Task: estimate the RPBE//rev-vdW-DF2 result for SiH2F* → SiH2* + F* on the Mo/Si-terminated (110) surface of tetragonal MoSi2 (remark: not checked against measurements).
Answer: Δ_rE for separately adsorbed species 0.20 eV

Task: estimate the HSE06-D3(BJ)//r2SCAN+rVV10 result for the reaction B2H6 → B2H5* + H* on Si0.5Ge0.5(100)-p(2×2) (bare surface, buckled dimers) (1.22 nm² of surface per supercell) (remark: not checked against measurements; one random arrangement of the alloy; other bonds change too).
Answer: energy change of reaction from isolated reactants to adsorbed products -1.39 eV

Q: What does ωB97M-V//r2SCAN+rVV10 give for the reaction phenol → OPh* + H* (by O-H scission) on non-crystalline Al2O3 with 7.2 surface OH groups per square nanometer (1.11 nm² of surface per supercell) (remark: not checked against measurements; one patch of a glass that a learned potential made; the slab has a lower form)?
A: The energy change of reaction from isolated reactants to adsorbed products is -1.23 eV.

Q: What does r2SCAN+rVV10 give for the reaction Ta-O + H2 → Ta-H + H-O of one molecule with one Ta-O bond in amorphous-phase Ta2O5 (lowest identified by screening such bonds) (remark: this method missed its lab check on reaction energies; a learned potential made the glass; the search is unsure in glasses with a metal; reducing the cations instead may be far more favourable; the attacked bond doesn't fully break)?
A: The ΔE_rxn (vs. free molecule + empty glass, negative = favourable) is 0.17 eV.

Q: What does PBE0-D3(BJ) on r2SCAN+rVV10 geometries give for the reaction Si-N + H2 → Si-H + H-N of one molecule with one Si-N bond in hydrogenated amorphous silicon carbonitride (a-SiCN:H, 39 at.% H, Si36N22C28H54 cell) (at one 1.77 Å bond picked for a low product, with the attacked Si bonded to 1 H, 1 N and 2 C, and the leaving N to 1 H and 2 Si at angles of 114° and 121° to the bond) (remark: the same calculation in r2SCAN+rVV10 missed its lab check on reaction energies; the glass is a bond-switching model)?
A: The ΔE_rxn (vs. free molecule + empty glass, negative = favourable) is -0.90 eV.

Task: estimate the RPBE//rev-vdW-DF2 result for the elementary step IrCl(CO)2* → IrCl(CO)* + CO* on IrAl(110) with mixed Al/Ir termination (remark: this method puts whole depositions too far uphill).
Answer: Δ_rE for separately adsorbed species -0.74 eV

Task: estimate the r2SCAN+rVV10//rev-vdW-DF2 result for the reaction CHC* → C2* + H* on Ni-terminated δ-Ni2Si(100) (axes b < a < c) (remark: not checked against measurements).
Answer: Δ_rE for separately adsorbed species 0.30 eV

Task: estimate the optB88-vdW//rev-vdW-DF2 result for splitting of chemisorbed Co(CH2CHCH2) into a cobalt adatom and adsorbed CH2CHCH2 on CoSi(100) with a mixed cobalt/silicon termination (remark: this method puts whole depositions too far uphill).
Answer: Δ_rE for separately adsorbed species 0.54 eV